formula	case	functional	remark	IR band intensity per simulation cell (electric field along the surface normal) [km/mol]
H-passivated Si$_{0.5}$Ge$_{0.5}$(100)-2×1 surface with one H atom per dimer atom	band of the Ge-H stretch of GeH bonded to three Si (one mode per cell) at the reacting site after the step Si-H* + MoO2Cl2 → Si-MoO2Cl* + HCl, in-plane cell area of 1.2 nm²	rev-vdW-DF2	not checked against measurements; one random arrangement of the alloy; the product may have lower forms	7.4